Simulation summary

RPBE gives Sc solute occupying a host-atom site in the Σ5 (210)/[001] symmetric tilt GB of fcc Cu (one Sc atom per 0.14 nm² of boundary, pulled along its normal at 0 K with the lateral lattice held, 30-site bicrystal 3.6 Å across at its narrowest with boundaries 12 Å apart) (remark: not checked against measurements; a rearranged structure's, as it gave way in part first, so it may depend much on the loading steps; usually a few % past an instability) a theoretical tensile strength (peak normal stress) of 10.6 GPa.